With HSE06, we obtain for intermetallic Fe2Co4AlGa [P4/mmm, #123] (1 + 1 superlattice) a net moment of 1.32 μB/atom.
With MS1, we obtain for YErPd2As2P2 [P4mm, #99] (1 + 1 superlattice) (remark: doubtful: the run may have ended in a false, metastable or unconverged electronic or spin state) a net moment of 0.35 μB/atom.
With GGA-PBEsol, we obtain for intermetallic AlCo2 [Fd-3m, #227] a net moment of 0.78 μB/atom.
With LDA+U+SOC, we obtain for LaPrS2Cl2 [P4mm, #99] (1 + 1 superlattice) a net moment of 0.32 μB/atom.
With GGA-PBEsol, we obtain for intermetallic IrCo4 [C2/m, #12] a net moment of 1.20 μB/atom.
Calculations on NaCuMnTeSe [P3m1, #156] (1 + 1 superlattice) with HSE06 yield a net moment of 1.00 μB/atom.
Calculations on EuCaMgPAs [Cmc21] with GGA-PBEsol yield a net moment of 1.40 μB/atom.
Calculations on intermetallic Mn2CoIrPt4 [P4/mmm, #123] (2 + 2 superlattice) with r²SCAN (remark: not the ground state) yield a net moment of 1.36 μB/atom.
Calculations on MnFeNi4Ga2 [P4/mmm] with HSEsol yield a net moment of 1.13 μB/atom.
With HSE06, we obtain for intermetallic CoNiGa2 [P4/mmm, #123] (3 + 3 superlattice) a net moment of 0.23 μB/atom.
With HSE06, we obtain for intermetallic HfCo4Zn [F-43m, #216] (remark: doubtful) a net moment of 1.09 μB/atom.
Calculations on VCrPt2 [P4/mmm] (2 + 2 superlattice) with GGA-PBEsol yield a net moment of 0.17 μB/atom.